## dissociative (e,2e) reaction of gas-phase CO2 leading to neutral CO and the O⁺ ion
CCSD(T)//ωB97X-D3(BJ) results
remark: not checked against measurements
thermodynamic threshold (T = 0 K): 18.85 eV

## process e⁻ + Ti(SiH3)Cl3 → TiCl3 + SiH3⁻ (dissociative attachment, gas phase)
PBE0-D3(BJ)//ωB97X-D3(BJ) results
remark: not checked against measurements
thermodynamic threshold (T = 0 K): 0.30 eV

## gas-phase dissociative ionization e⁻ + Zr(NEt2)2 → Zr(NEt2)⁺ (rearranged) + NEt2 + 2 e⁻
ωB97M-V//ωB97X-D3(BJ) results
remark: not checked against measurements; a ground state's spin is unsure; spin-contaminated
thermodynamic threshold (T = 0 K): 9.35 eV

## AlCl3⁻ formation from gaseous AlCl3(CO) by electron-induced dipolar dissociation with loss of CO⁺
B2GP-PLYP-D3(BJ)//ωB97X-D3(BJ) results
remark: not checked against measurements
thermodynamic threshold (T = 0 K): 13.22 eV

## dissociative attachment process e + AsF5 → F⁻ + AsF4 in the gas phase
ωB97M-V//ωB97X-D3(BJ) results
remark: not checked against measurements; unsure, as CCSD(T) disagrees
thermodynamic threshold (T = 0 K): 0.86 eV

## the gas-phase dissociative electron attachment e⁻ + AuMe3(PMe3) → AuMe3⁻ + PMe3
B2GP-PLYP-D3(BJ)//ωB97X-D3(BJ) results
remark: not checked against measurements
thermodynamic threshold (T = 0 K): 0.76 eV

## the gas-phase dissociative electron attachment e⁻ + NbEtCl4 → NbCl4 + C2H5⁻
ωB97M-V//ωB97X-D3(BJ) results
remark: not checked against measurements
thermodynamic threshold (T = 0 K): 1.71 eV

## dissociative attachment process e + IrFCl → Cl⁻ + IrF in the gas phase
ωB97M-V//ωB97X-D3(BJ) results
remark: not checked against measurements; includes a large, rough spin-orbit shift
thermodynamic threshold (T = 0 K): 0.47 eV

## gas-phase EI fragmentation CF2Br2 + e⁻ → [CF2Br]⁺ + Br + 2e⁻
CCSD(T)//ωB97X-D3(BJ) results
thermodynamic threshold (T = 0 K): 11.08 eV

## dissociative attachment process e + AsHI → I⁻ + AsH in the gas phase
r²SCAN-D4//ωB97X-D3(BJ) results
remark: not checked against measurements
thermodynamic threshold (T = 0 K): -0.85 eV

## gas-phase ion-pair formation e⁻ + RuCpEt → RuCp⁺ + C2H5⁻ + e⁻
ωB97M-V//ωB97X-D3(BJ) results
remark: not checked against measurements
thermodynamic threshold (T = 0 K): 9.03 eV

## gas-phase dissociative ionization e⁻ + BMe(OiPr) → B(OiPr) + CH3⁺ + 2 e⁻
PBE0-D3(BJ)//ωB97X-D3(BJ) results
remark: not checked against measurements
thermodynamic threshold (T = 0 K): 12.60 eV

## the gas-phase dissociative ionization e⁻ + SnMe(NMe2)3 → SnMe(NMe2)2⁺ + NMe2 + 2 e⁻
r²SCAN-D4//ωB97X-D3(BJ) results
remark: not checked against measurements
thermodynamic threshold (T = 0 K): 8.30 eV

## gas-phase EI fragmentation SiHF3 + e⁻ → [SiF3]⁺ + H + 2e⁻
B2GP-PLYP-D3(BJ)//ωB97X-D3(BJ) results
remark: not checked against measurements
thermodynamic threshold (T = 0 K): 13.28 eV

## gas-phase dissociative ionization e⁻ + MoMeF5 → MoF5⁺ + CH3 + 2 e⁻
r²SCAN-D4//ωB97X-D3(BJ) results
remark: not checked against measurements
thermodynamic threshold (T = 0 K): 10.90 eV

## gas-phase EI fragmentation BBr2I + e⁻ → [BBr2]⁺ + I + 2e⁻
B2GP-PLYP-D3(BJ)//ωB97X-D3(BJ) results
remark: not checked against measurements
thermodynamic threshold (T = 0 K): 10.44 eV

## electron-impact fragmentation of GaH(PH3) gas into the cation Ga(PH3)⁺ and the atomic anion H⁻
B2GP-PLYP-D3(BJ)//ωB97X-D3(BJ) results
remark: not checked against measurements
thermodynamic threshold (T = 0 K): 7.50 eV

## SiBr3⁺ + SiBr3⁻ channel in electron-impact dissociation of gas-phase Si2Br6, parent molecule: hexabromodisilane
PBE0-D3(BJ)//ωB97X-D3(BJ) results
remark: not checked against measurements
thermodynamic threshold (T = 0 K): 7.73 eV

## the gas-phase ion-pair formation e⁻ + ZnCl(NH2) → ZnCl⁺ + NH2⁻ + e⁻
ωB97M-V//ωB97X-D3(BJ) results
remark: not checked against measurements
thermodynamic threshold (T = 0 K): 11.71 eV

## the gas-phase dissociative electron attachment e⁻ + ZnMe(CH2SiMe3) → Zn(CH2SiMe3) + CH3⁻
B2GP-PLYP-D3(BJ)//ωB97X-D3(BJ) results
remark: not checked against measurements
thermodynamic threshold (T = 0 K): 3.11 eV

## process e⁻ + Sn(SH)4 → Sn(SH)3⁻ + SH (DEA, gas phase)
PBE0-D3(BJ)//ωB97X-D3(BJ) results
remark: not checked against measurements
thermodynamic threshold (T = 0 K): -0.21 eV

## the gas-phase dissociative electron attachment e⁻ + Co(O)H → CoH⁻ + O
ωB97M-V//ωB97X-D3(BJ) results
remark: not checked against measurements; unsure, as CCSD(T) disagrees; a ground state's spin is unsure
thermodynamic threshold (T = 0 K): 3.15 eV

## gas-phase ion-pair formation e⁻ + HfI(NMe2)3 → HfI(NMe2)2⁺ + NMe2⁻ + e⁻
B2GP-PLYP-D3(BJ)//ωB97X-D3(BJ) results
remark: not checked against measurements
thermodynamic threshold (T = 0 K): 9.76 eV

## dissociative (e,2e) reaction of gas-phase BaS leading to S⁺ and atomic Ba
r²SCAN-D4//ωB97X-D3(BJ) results
remark: not checked against measurements
thermodynamic threshold (T = 0 K): 15.36 eV